Simulation summary

tantalum manganese aluminum carbide Ta<sub>3</sub>MnAl<sub>2</sub>C [Fd-3m]; r2SCAN; electrons per atom (filled shells, Ta 5d) 4.0; band centre from the Fermi level (filled shells, Ta 5d) -2.90 eV; electrons per atom (filled shells, Mn 3d) 5.8; band centre from the Fermi level (filled shells, Mn 3d) -2.61 eV; electrons per atom (filled shells, Al 3p) 2.5; band centre from the Fermi level (filled shells, Al 3p) -3.50 eV
HoRhIn5 [P4/mmm]; r2SCAN; electrons per atom (filled shells, In 5p) 2.0; band centre from the Fermi level (filled shells, In 5p) -3.44 eV
intermetallic Y<sub>2</sub>AuAl [P4/mmm]; r2SCAN; electrons per atom (filled shells, Y 4d) 2.1; band centre from the Fermi level (filled shells, Y 4d) -2.33 eV; electrons per atom (filled shells, Au 5d) 9.6; band centre from the Fermi level (filled shells, Au 5d) -5.08 eV; electrons per atom (filled shells, Al 3p) 2.3; band centre from the Fermi level (filled shells, Al 3p) -1.97 eV
HfCrAl6 [P4/mmm]; r2SCAN; electrons per atom (filled shells, Hf 5d) 3.6; band centre from the Fermi level (filled shells, Hf 5d) -2.78 eV; electrons per atom (filled shells, Cr 3d) 5.3; band centre from the Fermi level (filled shells, Cr 3d) -2.21 eV; electrons per atom (filled shells, Al 3p) 2.2; band centre from the Fermi level (filled shells, Al 3p) -4.26 eV
intermetallic ZrPdCuZn [F-43m]; r2SCAN; electrons per atom (filled shells, Zn 3d) 10; band centre from the Fermi level (filled shells, Zn 3d) -7.16 eV
intermetallic Sc<sub>2</sub>MgIr<sub>4</sub>In [P4/mmm]; r2SCAN; electrons per atom (filled shells, In 5p) 2.3; band centre from the Fermi level (filled shells, In 5p) -3.69 eV
intermetallic LaCu<sub>2</sub>ZnGa [I-4m2]; r2SCAN; electrons per atom (filled shells, Zn 3d) 10; band centre from the Fermi level (filled shells, Zn 3d) -7.38 eV; electrons per atom (filled shells, Ga 4s) 1.4; band centre from the Fermi level (filled shells, Ga 4s) -6.33 eV; electrons per atom (filled shells, Ga 4p) 2.7; band centre from the Fermi level (filled shells, Ga 4p) -2.55 eV
intermetallic Hf<sub>2</sub>MoGa<sub>5</sub> [I4/mmm]; r2SCAN; electrons per atom (filled shells, Ga 4p) 2.1; band centre from the Fermi level (filled shells, Ga 4p) -4.02 eV
KPdBrF<sub>2</sub> [Cmcm]; r2SCAN; electrons per atom (filled shells, K 3p) 6.0; band centre from the Fermi level (filled shells, K 3p) -12.39 eV; electrons per atom (filled shells, Pd 4d) 8.6; band centre from the Fermi level (filled shells, Pd 4d) -2.62 eV; electrons per atom (filled shells, Br 4p) 5.2; band centre from the Fermi level (filled shells, Br 4p) -3.94 eV
KNa<sub>2</sub>BaFeTi<sub>3</sub>Si<sub>4</sub>O<sub>18</sub> [P1]; r²SCAN+U; electrons per atom (filled shells, K 3p) 6.0; band centre from the valence band top (filled shells, K 3p) -11.32 eV; electrons per atom (filled shells, Ba 5p) 5.9; band centre from the valence band top (filled shells, Ba 5p) -10.72 eV; electrons per atom (filled shells, Fe 3d) 5.6; band centre from the valence band top (filled shells, Fe 3d) -5.43 eV
RbGa<sub>2</sub>P<sub>5</sub>O<sub>16</sub> [Pc]; r2SCAN; electrons per atom (filled shells, Rb 4p) 6.0; band centre from the valence band top (filled shells, Rb 4p) -8.25 eV; electrons per atom (filled shells, Ga 4s) 0.5; band centre from the valence band top (filled shells, Ga 4s) -7.54 eV; electrons per atom (filled shells, Ga 4p) 0.8; band centre from the valence band top (filled shells, Ga 4p) -5.34 eV
scandium nickel germanide ScNi<sub>2</sub>Ge<sub>2</sub> [P4/nmm]; r2SCAN; electrons per atom (filled shells, Ge 4p) 3.2; band centre from the Fermi level (filled shells, Ge 4p) -3.87 eV
titanium indium antimonide Ti<sub>5</sub>In<sub>2</sub>Sb [I4/mmm]; r2SCAN; electrons per atom (filled shells, Sb 5s) 1.5; band centre from the Fermi level (filled shells, Sb 5s) -10.64 eV; electrons per atom (filled shells, Sb 5p) 3.7; band centre from the Fermi level (filled shells, Sb 5p) -4.13 eV
AuNb<sub>4</sub>P<sub>2</sub>S<sub>20</sub> [C2/c]; r²SCAN+rVV10; electrons per atom (filled shells, Au 5d) 9.6; band centre from the Fermi level (filled shells, Au 5d) -3.03 eV; electrons per atom (filled shells, Nb 4d) 4.0; electrons per atom (filled shells, P 3p) 2.8; electrons per atom (filled shells, S 3p) 4.3; band centre from the Fermi level (filled shells, S 3p) -3.79 eV
MnFe6Ge6 [P6/mmm]; r2SCAN; electrons per atom (filled shells, Ge 4p) 3.0; band centre from the Fermi level (filled shells, Ge 4p) -4.38 eV
tantalum cobalt boride TaCoB<sub>2</sub> [Pnma]; r2SCAN; electrons per atom (filled shells, Ta 5d) 3.9; band centre from the Fermi level (filled shells, Ta 5d) -3.90 eV; electrons per atom (filled shells, Co 3d) 7.8; band centre from the Fermi level (filled shells, Co 3d) -2.39 eV; electrons per atom (filled shells, B 2p) 2.6; band centre from the Fermi level (filled shells, B 2p) -5.15 eV